Calculated properties

a 4-atom Al cluster on Si(111), with one H on each top Si atom, lowest flat-lying form / r²SCAN+rVV10 (remark: the flat form may be barely stable, or a saddle; the flat form isn't level) / shortest Al-Al distance within the cluster 2.46 Å / shortest distance to a surface H atom 1.72 Å / net Hirshfeld spin moment on the cluster 0.0 μB / adhesion energy against the free cluster frozen in this shape (positive if bound) 1.22 eV